{"formula": "bare Ir(111)", "case": "surface Ir atom (bonded to H and 9 Ir, and to S of the adsorbate; 0.1 Å above the adsorbate-free surface's top heavy atom; one of 2 alike) beside reacted H2S (split into S (on Ir) and 2 × H (on Ir)), coverage 0.98 per nm²", "xc": "RPBE ΔSCF on r²SCAN+rVV10 geometries", "remark": "other products may be lower", "core-level Ir 4f7/2 binding energy (from the Fermi level, calibrated to one measured line) [eV]": 60.61, "core-level Ir 4f7/2 binding-energy shift (relative to the substrate's own line) [eV]": -0.20}